First-principles data

K2SnBr6 [P21/c] was studied in r2SCAN, where its volumetric mass density equals 3.70 g cm⁻³, its energy above the convex hull of competing phases equals -53 meV atom⁻¹ and its atomisation energy per atom equals 2.80 eV per atom. When K2SnBr6 (phase not stated) is measured, the density is 3.78 g/cm³. Bi₃Ge₆MoO₁₈ [P3] was studied in r2SCANh, where its calculated energy gap equals 2.9 eV. Ba₂WO₃F₄ [Cc] was studied in G0W0 from r2SCAN, before the exciton, where its calculated G0W0 band gap without excitonic effects equals 6.30 eV. Within r2SCAN+U, Mn₂VSbO₆ [P1] is found to have an atomic volume of 11 Å^3/atom.